Calculated properties

compound & case & method & remark & transition level above valence band of Si0.5Ge0.5 (+1/-1) [eV] \\
\hline
interstitial H near the interface of SiO2 on Si0.5Ge0.5(001) strained to Si & 5.4 Å deep in the amorphous SiO2 measured from interface #1, number of bonds: 1 to O for charge +1 e, 1 to Si for charge -1 e & TASK & one site in one model; its depth differs with its charge; the same calculation in HSE06 missed its lab check & 0.04 \\